According to DFT (r2SCAN), a (001) slab of Rh<sub>4</sub>NaAs<sub>3</sub> (space group #123) has a work function of 2.7 eV. At the DFT (r2SCAN) level, Tb<sub>3</sub>GeSe<sub>2</sub> (space group #71) (remark: 4f moments left out) shows a net magnetic moment of 0.0 μB/atom.